DFT results

LAK on r2SCAN geometries gives a Ga atom (bonded to 4 O at 1.81 to 1.89 Å) (the lower in coupling of 2 such) in a-InGaO (In:Ga = 1:5) (defect-free, melt-quenched sample 4) (remark: such values missed their lab check; a learned potential made the glass) a ⁷¹Ga C_Q of 17.6 MHz.
r²SCAN predicts that a Ga atom (neighbours O at 1.84, 1.86 and 1.94 Å; H at 1.58 Å; nearest metal Ga at 3.09 Å; 1.58 Å from the defect) at an O vacancy holding one H (charge +1; as H on metal; the missing O was bonded to 2 Ga and 1 Zn; nearest metals Ga at 1.7 Å, Ga at 2.2 Å, Zn at 2.7 Å, Ga at 2.9 Å and Ga at 3.5 Å) in amorphous In-Ga-Zn oxide (In:Ga:Zn = 1:4:1) (remark: such values missed their lab check; a learned potential made the glass; the sign means little, as η is near 1) has a ⁷¹Ga C_Q of -21.0 MHz and a quadrupolar asymmetry of 0.94.
r²SCAN predicts that a Ga atom (bonded to 4 O; 3.81 Å from the defect) at an O vacancy (charge +2; the missing O was bonded to 3 Ga; nearest metals Ga at 2.0 Å, Ga at 2.2 Å, Ga at 2.3 Å, Ga at 3.2 Å and In at 3.5 Å) in amorphous In-Ga oxide (In:Ga = 1:1) (remark: such values missed their lab check; a learned potential made the glass) has a ⁷¹Ga C_Q of -10.6 MHz and a quadrupolar asymmetry of 0.82.
r²SCAN predicts that a Ga atom (with a share of the trapped electrons; neighbours O at 1.83, 1.89 and 1.90 Å; nearest metal Ga at 2.47 Å; 1.27 Å from the defect) at an O vacancy with one H 3.5 Å away (charge -1; as H on metal; the missing O was bonded to 2 Ga and 1 Zn; the metals nearest to the vacant site are Ga at 1.3 Å, Ga at 1.8 Å, Zn at 2.1 Å, Ga at 3.2 Å and Ga at 3.5 Å) in a-GaZnO (Ga:Zn = 2:1) (remark: such values missed their lab check; a learned potential made the glass; metals trap two of the electrons) has a ⁷¹Ga C_Q of 18.5 MHz and a quadrupolar asymmetry of 0.27.
r2SCAN with semicore states gives a Ga atom (bonded to 4 O at 1.83 to 1.87 Å) in amorphous mixed oxide of indium, gallium and zinc in the atomic proportions 3:2:1 (defect-free, melt-quenched sample 6) (remark: such values missed their lab check; a learned potential made the glass) a ⁷¹Ga C_Q of -13.7 MHz.
LAK on r2SCAN geometries gives a Ga atom (with a share of the trapped electrons; neighbours O at 1.84, 1.91 and 2.04 Å; nearest metal Zn at 2.41 Å; 4.08 Å from the defect) at interstitial H (charge -1; as a hydroxyl; nearest metals Zn at 2.2 Å, Ga at 2.5 Å, Zn at 2.5 Å, Zn at 2.7 Å and Ga at 3.0 Å) in amorphous Ga-Zn oxide (Ga:Zn = 1:1) (remark: such values missed their lab check; a learned potential made the glass; metals trap two of the electrons) a ⁷¹Ga C_Q of -27.5 MHz and a quadrupolar asymmetry of 0.84.
r²SCAN gives a Ga atom (bonded to 4 O; 3.12 Å from the defect) at an O vacancy holding one H (charge +1; as H on metal; the missing O was bonded to 3 Ga; nearest metals Ga at 1.8 Å, Ga at 2.3 Å, Ga at 3.1 Å, Zn at 3.1 Å and Ga at 3.5 Å) in a-GaZnO (Ga:Zn = 5:1) (remark: such values missed their lab check; a learned potential made the glass) a ⁷¹Ga C_Q of 35.3 MHz and a quadrupolar asymmetry of 0.22.
LAK on r2SCAN geometries predicts that a Ga atom (bonded to 5 O at 1.84 to 2.08 Å) in a-InGaO (In:Ga = 2:1) (defect-free, melt-quenched sample 6) (remark: such values missed their lab check; a learned potential made the glass) has a ⁷¹Ga C_Q of 10.4 MHz.